Computed values

When AgAs₂In (space group #10) is calculated with optB88-vdW (remark: doubtful), the mean Fermi velocity is 6.580 10⁵ m/s. When Ir₃Li (space group #123) (on the lattice of Ir3Zn) is calculated with HSE06, the mean Fermi velocity is 5.349 10⁵ m/s.